First-principles data

Crystal	Symmetry	Functional	m$_e$* [m0]
orthorhombic BaAgScSeS$_2$	Cmcm	DFT-r2SCAN	1.00
triclinic silver iron vanadium oxide (AgFeV$_2$O$_7$)	P$\bar{1}$	r2SCAN+U	4.60
monoclinic LiV(HPO$_4$)(PO$_4$)	P2$_1$	r2SCAN+U	4.10
monoclinic potassium titanium oxide (K$_2$Ti$_8$O$_{17}$)	C2/m	DFT-r2SCAN	9.50
monoclinic In$_2$SiTe$_6$	C2/c	r2SCAN+rVV10	0.62
monoclinic thallium protactinium titanium oxide (TlPaTiO$_5$)	C2/c	DFT-r2SCAN	30.00
orthorhombic barium zinc zirconium sulfide (Ba$_2$ZnZrS$_5$)	Cmc2$_1$	r2SCAN+rVV10	0.63
trigonal sodium lithium niobium telluride (NaLiNb$_2$Te$_4$)	P$\bar{3}$m1	DFT-r2SCAN	0.61
cubic sodium bismuth oxide (Na$_3$BiO$_3$)	I$\bar{4}$3m	DFT-r2SCAN	8.60
monoclinic cesium lead copper bromide (Cs$_2$PbCu$_2$Br$_6$)	C2/m	r2SCAN+rVV10	0.33
monoclinic Li$_2$BeSiO$_4$	Pc	DFT-r2SCAN	0.58
monoclinic Ca$_2$GeO$_4$	P2$_1$/c	DFT-r2SCAN	0.46
Rb2NaDyCl6	Fm-3m	r2SCAN+rVV10	1.80
monoclinic iron bromide (FeBr$_2$)	C2/m	r2SCAN+U+rVV10	2.00
monoclinic potassium cobalt vanadium selenide (KCoVSe$_3$)	P2$_1$/m	DFT-r2SCAN	14.00
cubic BaF2	Fm-3m	DFT-r2SCAN	0.51
rhombohedral ZnHf(SO$_4$)$_3$	R3c	DFT-r2SCAN	3.80
monoclinic VO$_2$F	Cc	DFT-r2SCAN	3.00
KHg2(SO3)Cl3	Cmc21	r2SCAN+rVV10	1.40
SrZnVF6	P312	r2SCAN+U	0.57
monoclinic lanthanum technetium oxide (La$_2$TcO$_6$)	P2$_1$/c	DFT-r2SCAN	2.10
monoclinic CdSeO$_4$·H$_2$O	P2$_1$/c	DFT-r2SCAN	0.44
orthorhombic potassium cadmium telluride (K$_2$CdTe$_2$)	Ibam	r2SCAN+rVV10	0.69
rhombohedral rubidium lanthanum scandium selenide (Rb$_4$La$_3$ScSe$_8$)	R$\bar{3}$m	r2SCAN+rVV10	0.77
monoclinic samarium tantalum oxide (SmTaO$_4$)	C2/c	DFT-r2SCAN	1.30
rhombohedral Li$_2$TaSbO$_6$	R3	DFT-r2SCAN	0.74
AgCu(SO4)2	R-3	DFT-r2SCAN	3.40
monoclinic sodium magnesium iridium oxide (Na$_3$MgIr$_2$O$_6$)	C2/m	DFT-r2SCAN	35.00
C20H20Cl2N2O4	P-1	r2SCAN+rVV10	48.00
orthorhombic potassium hafnium oxide (K$_2$Hf$_2$O$_5$)	Pnna	DFT-r2SCAN	1.50
inverse trirutile Cr$_2$MoO$_6$	-	r2SCAN+U	1.40
HfP2S8	P-4n2	r2SCAN+rVV10	2.30